Crystal  Theory  Length of the longest C-H bond within the adsorbed species [Å]
CH4 on the (10-11) surface of ruthenium  rev-vdW-DF2  1.12